trigonal TlYGeBr₆ (11-20) surface (space group P312), d_slab = 7.2 Å / DFT (LDA) / E_vac − E_VBM: 7.0 eV
rhombohedral IrKSe₂ (11-20) surface (space group R-3m), d_slab = 9.7 Å / N12-SX / E_vac − E_VBM: 3.8 eV
trigonal SnMn₂F₆ (11-20) surface (space group P-31m), d_slab = 11.1 Å / HSE03 / E_vac − E_VBM: 6.4 eV
monoclinic PtNi₂F₈ (001) surface (space group C2/m), d_slab = 12.5 Å / hybrid DFT (HSE06) (remark: not the ground state) / E_vac − E_VBM: 9.1 eV
CoCuS₂, (11-20) slab, thickness t ≈ 12 Å (ordered-cell indices) / HSEsol / E_vac − E_VBM: 6.3 eV
monoclinic V₃SrO₈ (100) surface (space group C2/m), d_slab = 4.3 Å / DFT (r2SCAN) / E_vac − E_VBM: 6.0 eV
In2AlAs3 (space group C2221), (110) surface, 11.3 Å film / HISS / E_vac − E_VBM: 5.1 eV
CdHgZnS3 (space group P21), (100) surface, 6.0 Å film / hybrid DFT (HSE06) / E_vac − E_VBM: 6.4 eV
trigonal Y₂CI₂ (space group P-3m1), freestanding sheet, thickness of 2 layers / r²SCAN+D3(BJ) / E_vac − E_VBM: 5.3 eV
rhombohedral GeSi₅ (10-11) surface (space group R32), film thickness: 11.1 Å, termination: H / DFT (r2SCAN) / E_vac − E_VBM: 4.8 eV
CdI2, Hg substituting for Cd in a sheet, 1 in 12 / HSE03 / E_vac − E_VBM: 6.9 eV
SiAsS, neutral As-on-S antisite in a sheet, 36-atom cell / DFT (PBEsol) / E_vac − E_VBM: 5.6 eV
Ti₂ZrHfS₈, freestanding sheet / HISS / E_vac − E_VBM: 7.1 eV
GeP, As substituting for P in a sheet, 1 in 18 / DFT (PBEsol) / E_vac − E_VBM: 5.8 eV
trigonal PdLi₂Br₆ (space group P-31m), freestanding sheet, thickness of 3 layers / DFT (LDA) / E_vac − E_VBM: 7.1 eV
In2TiO3 (space group Pnma), (100) surface, 17.9 Å film / vdW-DF-cx / E_vac − E_VBM: 4.3 eV
MgCN₂, (11-20) slab, about 8 Å thick, with barium in place of the outermost magnesium / hybrid DFT (HSE06) / E_vac − E_VBM: 3.2 eV
monoclinic RbCl₂F (010) surface (space group Cm), d_slab = 11.5 Å / GAM / E_vac − E_VBM: 6.1 eV
MgMn2O8 (space group P-3m1), sheet, 2 layers / mTASK / E_vac − E_VBM: 8.9 eV
orthorhombic Ga₂O₃ (100) surface (space group Pbcn), d_slab = 3.7 Å / DFT (r2SCAN) / E_vac − E_VBM: 6.8 eV
rhombohedral SiSbTe₃ (space group R-3), freestanding sheet, 1L / HSE12s / E_vac − E_VBM: 5.3 eV
orthorhombic ZnCd₂S₂Te (100) surface (space group Imm2), d_slab = 4.1 Å / sX-LDA / E_vac − E_VBM: 6.1 eV
monoclinic AlInCl₆ (space group C2), freestanding sheet, thickness of 3 layers / HISS / E_vac − E_VBM: 9.5 eV
hexagonal Ga₂TeSe (space group P6₃mc), freestanding sheet, thickness of 2 layers / HLE16 (remark: doubtful) / E_vac − E_VBM: 7.1 eV
rhombohedral ZrBrCl (space group R3m), freestanding sheet, 1L / r²SCAN+D3(BJ) (remark: doubtful) / E_vac − E_VBM: 4.2 eV
monoclinic BiScS₂ (010) surface (space group C2/c), d_slab = 7.3 Å / DFT (r2SCAN) / E_vac − E_VBM: 4.2 eV
cubic CrLaF₆ (001) surface (space group Fm-3m), d_slab = 8.4 Å / HSE12s / E_vac − E_VBM: 9.4 eV
tetragonal TlNaO₂ (101) surface (space group I4₁/amd), d_slab = 12.8 Å / WC / E_vac − E_VBM: 4.6 eV
ZrMoN2 (space group P31m), (10-10) surface, 10.6 Å film / HISS / E_vac − E_VBM: 3.3 eV
BeZnGe2As4 (space group I-4), (100) surface, 11.0 Å film / DFT (r2SCAN) / E_vac − E_VBM: 5.3 eV
tetragonal Sn₂Pb₃SeTe₄ (100) surface (space group I4/mmm), d_slab = 4.5 Å / hybrid DFT (HSE06) / E_vac − E_VBM: 5.0 eV
pseudobrookite TiSc₂O₅ (001) surface, d_slab = 10.0 Å / HSE03 / E_vac − E_VBM: 8.2 eV